Task: estimate the PET-OMAD-S (machine-learned potential) result for CuCdHgGaSe4 (I-4).
Answer: enthalpy of formation -0.40 eV/atom

Q: What does AM05 give for Ca2ScAg4Ge3 (P-4m2) (remark: doubtful: it includes the strain energy of another functional's geometry)?
A: The enthalpy of formation is -0.35 eV/atom.

Q: What does GAM give for Ti3TaZn2C2 (P3m1)?
A: The enthalpy of formation is -0.21 eV/atom.

Q: What does HSE06 give for BaLu2PdO5 (P4/mbm)?
A: The enthalpy of formation is -2.81 eV/atom.

Q: What does BLYP give for In2O6BrCl (R3m)?
A: The enthalpy of formation is -0.12 eV/atom.

Task: estimate the rVV10 result for Sn4WSe10 (R3m).
Answer: enthalpy of formation -0.09 eV/atom

Task: estimate the LDA result for Re2GaC (P63/mmc) (remark: doubtful: it includes the strain energy of another functional's geometry).
Answer: enthalpy of formation 0.29 eV/atom

Q: What does r2SCAN+D3(BJ) give for Pd2GeS6 (C2/m)?
A: The enthalpy of formation is -0.36 eV/atom.

Q: What does SevenNet-0+D3(BJ) (machine-learned potential) give for C4H6O (C2/c) (remark: doubtful: it relaxed to a cell whose proportions differ from the given one's by over 8%)?
A: The enthalpy of formation is -0.29 eV/atom.

Task: estimate the MACE-MPA-0 (machine-learned potential) result for ZnSnS3 (R-3).
Answer: enthalpy of formation -0.45 eV/atom

Task: estimate the SevenNet-0 (machine-learned potential) result for MoNbCo2Si4 (P-4m2).
Answer: enthalpy of formation -0.39 eV/atom

Task: estimate the PET-OMat-S (machine-learned potential) result for Ge6S2SeTe3 (C2/m).
Answer: enthalpy of formation -0.11 eV/atom

Q: What does PET-OMat-S+D3(BJ) (machine-learned potential) give for ZrSn2S6 (P-31c)?
A: The enthalpy of formation is -0.85 eV/atom.

Task: estimate the HSE06 result for Nb2W3 (R-3m) (remark: doubtful: it includes the strain energy of another functional's geometry).
Answer: enthalpy of formation -0.07 eV/atom

Task: estimate the WC result for Rh8Cu (I4/mmm) (remark: doubtful: it includes the strain energy of another functional's geometry).
Answer: enthalpy of formation 0.06 eV/atom

Q: What does LDA give for Sn2Te5 (C2/m) (remark: doubtful: it includes the strain energy of another functional's geometry)?
A: The enthalpy of formation is -0.03 eV/atom.

Q: What does MACE-MPA-0 (machine-learned potential) give for NdRh2Cd (Pmma)?
A: The enthalpy of formation is -0.45 eV/atom.

Q: What does rVV10 give for C18H10Cl2As2 (P21/c)?
A: The enthalpy of formation is -0.01 eV/atom.

Task: estimate the LDA result for MgTiCl6 (R-3) (remark: doubtful: it includes the strain energy of another functional's geometry).
Answer: enthalpy of formation -1.83 eV/atom

Q: What does PET-OMat-S (machine-learned potential) give for CoAu2In2 (P3m1)?
A: The enthalpy of formation is -0.02 eV/atom.

Q: What does PET-OMat-S (machine-learned potential) give for La2OsFeSi4 (Amm2)?
A: The enthalpy of formation is -0.68 eV/atom.

Q: What does PET-OMat-S (machine-learned potential) give for NbW4Mo5 (P4/mmm)?
A: The enthalpy of formation is -0.04 eV/atom.

Q: What does r2SCAN give for RbCuAg2Se2 (C2/m)?
A: The enthalpy of formation is -0.51 eV/atom.

Task: estimate the PBEsol result for Hg3MgSe2Te2 (R3m).
Answer: enthalpy of formation -0.38 eV/atom